{"compound": "MgTi2Zr3", "space_group": "#123", "method": "DFT (r2SCAN)", "reflectance at 450 nm [%]": 61, "reflectance at 550 nm [%]": 61, "reflectance at 633 nm [%]": 61, "reflectance at 650 nm [%]": 61}
{"compound": "CeCs3Pu2Se6", "space_group": "#12", "method": "r²SCAN+rVV10", "calculated band-gap energy [eV]": 0.3}
{"compound": "Mg4Pd15Zn", "space_group": "#123", "method": "DFT (r2SCAN)", "volume per atom [Å³ per atom]": 15}
{"compound": "AgCuNa4P2", "space_group": "#12", "method": "DFT (r2SCAN)", "zz component of the Na electric-field-gradient tensor in its principal axis system [×10²¹ V/m²]": -0.64, "Na-site field-gradient asymmetry parameter": 0.44, "absolute value of eQV_zz/h at the sodium nucleus [MHz]": 1.60, "highest NQR transition frequency for Na [MHz]": 0.823, "zz component of the Cu electric-field-gradient tensor in its principal axis system [×10²¹ V/m²]": -9.50, "Cu-site field-gradient asymmetry parameter": 0.26}
{"compound": "C8H7ClFNO", "space_group": "Cc", "method": "r²SCAN+rVV10", "elastic constant C44 [GPa]": 5.7, "elastic constant C55 [GPa]": 6.6, "elastic constant C66 [GPa]": 12.9, "elastic constant C15 [GPa]": 1.4, "elastic constant C25 [GPa]": 2.0, "elastic constant C35 [GPa]": 5.0}
{"compound": "C7H8ClNOZn", "space_group": "#19", "method": "r²SCAN with spin–orbit coupling", "magnitude of the valence-band spin splitting [meV]": 0.00, "conduction-electron spin splitting [meV]": 0.00}
{"compound": "C13H16O4S", "space_group": "#4", "method": "r²SCAN+rVV10", "mean Bader effective charge QB of C [e]": 0.10, "mean Bader effective charge QB of H [e]": 0.07, "mean Bader effective charge QB of O [e]": -1.26, "mean Bader effective charge QB of S [e]": 2.63}
{"compound": "Ir6Mn2Rh", "space_group": "#12", "method": "DFT (r2SCAN)", "manganese 3d occupation number per atom": 5.6, "DOS-weighted average of E − EF over occupied Mn 3d states [eV]": -2.95, "rhodium 4d occupation number per atom": 8.2, "DOS-weighted average of E − EF over occupied Rh 4d states [eV]": -3.09, "iridium 5d occupation number per atom": 7.9, "DOS-weighted average of E − EF over occupied Ir 5d states [eV]": -3.68}